First-principles data

When C8Nb9 (P-31m) (wavelength: 633, thickness: 10) is calculated with DFT-PBEsol, the volume-normalized absorption cross-section of a small spherical particle in water, averaged over λ = 400–700 nm is 16.5 μm² per μm³, the volume-normalized absorption cross-section of a small spherical particle in water, averaged over λ = 700–1350 nm is 4.0 μm² per μm³ and the mean imaginary relative permittivity ε″ due to interband transitions in the 800–2500 nm range is 58.6.
When AuBaTl3 (I4mm) is calculated with DFT-PBEsol, the formation energy from the elements is -0.35 eV atom⁻¹.
When AcBiO2Se (Cm) (no spin) is calculated with DFT-r2SCAN, the cell volume per atom is 21.2 Å³/atom.
We ran Boltzmann equation in r2SCAN on Dy2OS2 (Pnma) and found that its Wigner coherence term as a fraction of the total lattice thermal conductivity at 300 K (r2SCAN, Boltzmann transport) is 3 %, its orientation-averaged phonon thermal conductivity at 300 K from r²SCAN Boltzmann transport calculations is 4.37 W/mK, its maximum-to-minimum directional phonon thermal conductivity ratio at 300 K from the r²SCAN functional is 3.1, its r2SCAN phonon thermal conductivity κph in the direction of poorest heat conduction at 300 K is 2.25 W/mK and its mean relative phonon linewidth at 300 K (r2SCAN) is 1.6 %.
We ran DFT-HSE06 on AgTbTe2 (P-42_1m) (remark: 4f levels left out) and found that its calculated E_gap is 1.46 eV.
We ran DFT-r2SCAN on BiDy2InPd4 (P4/mmm) and found that its formation energy from the elements is -0.84 eV atom⁻¹.
We ran DFT-r2SCAN on Br3NaSn (P31c) and found that its clamped-ion dielectric permittivity ε(∞) is 4.47.
When LiO3Sb (R3c) is calculated with DFT-r2SCAN, the clamped-ion dielectric permittivity ε(∞) is 3.92, the frequency of the lowest-lying optic mode at the zone centre is 213 cm-1, the frequency of the highest optical mode at the Γ point (LO–TO splitting included) is 826 cm-1 and the average frequency ω_avg of the polar lattice vibrations is 265 cm-1.